DFT results

Calculations on TiAl (titanium aluminide) (P4/mmm) (L1_0 structure, equibiaxial tension in the (110) plane, stress-free along the normal) with DFT-PBEsol (remark: past the first instability in r2SCAN) yield a mean in-plane Cauchy stress at a biaxial strain of 18% of 21.8 GPa, a mean in-plane Cauchy stress at a biaxial strain of 20% of 22.2 GPa, a mean in-plane Cauchy stress at a biaxial strain of 22% of 22.4 GPa, a mean in-plane Cauchy stress at a biaxial strain of 24% of 22.3 GPa, a mean in-plane Cauchy stress at a biaxial strain of 26% of 22.1 GPa and a mean in-plane Cauchy stress at a biaxial strain of 28% of 21.7 GPa.